{"compound": "Sn3Ge5Si6", "space_group": "P1", "method": "optB86b-vdW", "theoretical gap between the highest occupied and lowest unoccupied levels [eV]": 0.000}
{"compound": "GaIn6As6Sb", "space_group": "Cm", "method": "DFT (PBEsol)", "theoretical gap between the highest occupied and lowest unoccupied levels [eV]": 0.000}
{"compound": "2H-MoSe2", "system": "Ca-on-Mo substitution, 25% Ca-doped", "method": "GFN1-xTB (tight binding)", "remark": "doubtful: it relaxed to a cell whose proportions differ from the given one's by over 8%", "theoretical gap between the highest occupied and lowest unoccupied levels [eV]": 0.000}
{"compound": "InCu4La", "space_group": "F-43m", "system": "Y-on-La substitution, 25% Y-doped", "method": "HSE06 hybrid DFT", "theoretical gap between the highest occupied and lowest unoccupied levels [eV]": 0.000}
{"compound": "ZrSrAs2O8", "space_group": "C2/m", "system": "Sn-on-As substitution, sublattice concentration 1/6", "method": "DD-r2SCANH", "theoretical gap between the highest occupied and lowest unoccupied levels [eV]": 4.697, "net μ_spin per cell [μB]": 1, "maximum atom-resolved spin moment [μB]": 0.819}
{"compound": "Sc7CoCl12", "space_group": "R-3", "system": "Ca substituting for Sc (next to 5 Cl and 1 Co), 1 in 14", "method": "DFT (PBEsol)", "theoretical gap between the highest occupied and lowest unoccupied levels [eV]": 0.021}
{"compound": "MgB4", "space_group": "Pnma", "system": "Cr substituting for Mg, 1 in 8", "method": "optB88-vdW+U", "remark": "doubtful: the moment doesn't fit the electron count, so bands are partly filled on this k-mesh", "theoretical gap between the highest occupied and lowest unoccupied levels [eV]": 0.000}
{"compound": "Ge3Ga2Si31", "space_group": "Fmm2", "system": "far pair", "method": "GFN1-xTB (tight binding)", "theoretical gap between the highest occupied and lowest unoccupied levels [eV]": 0.000}
{"compound": "GaInBAs3", "space_group": "Imm2", "system": "Al-on-In substitution, sublattice concentration 1/5", "method": "DFT (PBEsol)", "theoretical gap between the highest occupied and lowest unoccupied levels [eV]": 0.174}
{"compound": "GeBi4Te7", "space_group": "P-3m1", "system": "Nb-on-Bi substitution (site 2 of 2), sublattice concentration 1/12", "method": "r2SCAN+rVV10", "theoretical gap between the highest occupied and lowest unoccupied levels [eV]": 0.000}
{"compound": "Ag2SrSiTe4", "space_group": "I222", "system": "Ga-on-Si substitution, sublattice concentration 1/4", "method": "HSE06 hybrid DFT", "theoretical gap between the highest occupied and lowest unoccupied levels [eV]": 0.000}
{"compound": "In3CoY8", "space_group": "P6_3mc", "system": "neutral vacant Y site (site 2 of 4), 24-atom host supercell", "method": "HSE06 hybrid DFT", "theoretical gap between the highest occupied and lowest unoccupied levels [eV]": 0.000}
{"compound": "MnSrF5", "space_group": "C2/c", "system": "Cd-on-Mn substitution, sublattice concentration 1/4", "method": "AK13", "remark": "not the ground state", "theoretical gap between the highest occupied and lowest unoccupied levels [eV]": 0.249}
{"compound": "hafnon (HfSiO4)", "system": "Re-on-Si substitution, 25% Re-doped", "method": "HSE06 hybrid DFT", "theoretical gap between the highest occupied and lowest unoccupied levels [eV]": 2.251, "net μ_spin per cell [μB]": 3, "maximum atom-resolved spin moment [μB]": 1.410}
{"compound": "Cu2SO5", "space_group": "C2/m", "system": "P substituting for O (site 3 of 4), 1 in 20", "method": "SOGGA", "remark": "doubtful: the moment doesn't fit the electron count, so bands are partly filled on this k-mesh", "theoretical gap between the highest occupied and lowest unoccupied levels [eV]": 0.000}
{"compound": "CoB2O4", "space_group": "C2/c", "system": "Sb-on-Co substitution, 25% Sb-doped", "method": "BEEF-vdW", "remark": "not the ground state", "theoretical gap between the highest occupied and lowest unoccupied levels [eV]": 0.412}
{"compound": "NaLiCO3", "space_group": "P-62m", "system": "N substituting for O (5-fold site), 1 in 18", "method": "DFT (PBEsol)", "theoretical gap between the highest occupied and lowest unoccupied levels [eV]": 1.133}
{"compound": "ZnSrSbF", "space_group": "P4/nmm", "method": "r2SCAN+rVV10", "theoretical gap between the highest occupied and lowest unoccupied levels [eV]": 0.138}
{"compound": "HgAuRbS2", "space_group": "P-1", "system": "N-on-S substitution, sublattice concentration 1/12", "method": "HSE06 hybrid DFT", "theoretical gap between the highest occupied and lowest unoccupied levels [eV]": 1.250, "net μ_spin per cell [μB]": 1, "maximum atom-resolved spin moment [μB]": 0.477}
{"compound": "Mg5SSe4", "space_group": "Immm", "system": "Sb-on-S substitution, sublattice concentration 1/7", "method": "DD-RSH-CAM", "theoretical gap between the highest occupied and lowest unoccupied levels [eV]": 1.355, "net μ_spin per cell [μB]": 1, "maximum atom-resolved spin moment [μB]": 0.366}
{"compound": "Al2In3As2Sb3", "space_group": "Cm", "system": "Cd-on-Al substitution (site 2 of 2), sublattice concentration 1/6", "method": "DFT (PBEsol)", "theoretical gap between the highest occupied and lowest unoccupied levels [eV]": 0.000}
{"compound": "SnCu2Cl6", "space_group": "R3", "system": "Ag-on-Cu substitution (site 2 of 2), sublattice concentration 1/8", "method": "HSE06+D3(BJ)", "theoretical gap between the highest occupied and lowest unoccupied levels [eV]": 2.260}
{"compound": "GeSi15", "space_group": "Pmm2", "system": "neutral vacant Si site (site 3 of 11), 32-atom host supercell", "method": "HSE06 hybrid DFT", "theoretical gap between the highest occupied and lowest unoccupied levels [eV]": 0.000}
{"compound": "In2Sb2S3Te3", "space_group": "R3m", "system": "Zn substituting for In (next to 6 S), 25% Zn", "method": "DFT-LDA", "theoretical gap between the highest occupied and lowest unoccupied levels [eV]": 0.000}
{"compound": "chalcopyrite CuGaSe2", "space_group": "I-42d", "system": "Ru substituting for Ga, 1 in 8", "method": "SOGGA", "theoretical gap between the highest occupied and lowest unoccupied levels [eV]": 0.000}
{"compound": "Sr3V2O8", "space_group": "R-3m", "system": "Ce substituting for Sr (6-fold site), 1 in 6", "method": "DD-r2SCANH", "theoretical gap between the highest occupied and lowest unoccupied levels [eV]": 0.000, "net μ_spin per cell [μB]": 2, "maximum atom-resolved spin moment [μB]": 0.999}
{"compound": "Ga4In4Se5Te3", "space_group": "Pm", "method": "rVV10", "theoretical gap between the highest occupied and lowest unoccupied levels [eV]": 0.023}
{"compound": "CdSnPSb", "space_group": "I212121", "method": "r2SCAN meta-GGA", "theoretical gap between the highest occupied and lowest unoccupied levels [eV]": 0.062}
{"compound": "Ga3In5As8", "space_group": "R3", "method": "HSE06 hybrid DFT", "theoretical gap between the highest occupied and lowest unoccupied levels [eV]": 0.049}
{"compound": "Ge2Bi2S2Te3", "space_group": "R3m", "system": "As-on-Te substitution (next to 3 Ge), 16.7% As-doped", "method": "rVV10", "theoretical gap between the highest occupied and lowest unoccupied levels [eV]": 0.000}
{"compound": "Ge9Si7", "space_group": "Pmm2", "system": "neutral vacant Ge site (site 6 of 9), 32-atom host supercell", "method": "AM05", "theoretical gap between the highest occupied and lowest unoccupied levels [eV]": 0.000}
{"compound": "RhMgF6", "space_group": "R-3", "method": "HSE06 hybrid DFT", "theoretical gap between the highest occupied and lowest unoccupied levels [eV]": 2.179, "maximum atom-resolved spin moment [μB]": 0.791}